First-principles data

Within LDA, the (001) surface of Mg5Pt6In [Immm] (6.3 Å film) is found to have a work function φ of 4.3 eV. Within PBEsol, LaZnSi [P63/mmc] is found to have a DOS near EF (about ±0.2 eV) of 0.753 states/eV per atom, a Hill-averaged shear modulus GH of 61.45 GPa, a VRH-averaged elastic modulus E of 148.3 GPa, a C11 of 182.3 GPa, a C12 of 44.21 GPa and a C13 of 48.37 GPa. Within r²SCAN+D3(BJ)-ATM, SrScPd2Al [I-4m2] is found to have a DOS near EF (about ±0.2 eV) of 0.639 states/eV per atom. An atomically thin sheet of Hf₂ZrTaS₈ [No. 12] (1L nanosheet) was studied in HISS+SOC, where its work function φ equals 5.2 eV. Ca₂SnSb₂ [No. 12] was studied in PBEsol, where its DOS near EF (about ±0.4 eV) equals 0.394 states/eV per atom. The Na_Ca defect in BaCaMn₂O₅ [No. 123] (sublattice concentration 1/4) was studied in r2SCAN (remark: not the ground state), where its DOS near EF (about ±0.4 eV) equals 0.165 states/eV per atom, its near-EF spin polarization equals 99.61 %, its net spin magnetisation per cell equals 31 μB and its maximum atom-resolved spin moment equals 3.350 μB. The Zn_Fe defect in L10 iron platinum (6.25% Zn-doped) was studied in PBEsol, where its DOS near EF (about ±0.4 eV) equals 0.765 states/eV per atom, its near-EF spin polarization equals -33.78 %, its net spin magnetisation per cell equals 48.92 μB and its maximum atom-resolved spin moment equals 2.979 μB. Mo₂P₃ [No. 12] was studied in HSE06, where its DOS near EF (about ±0.4 eV) equals 0.258 states/eV per atom.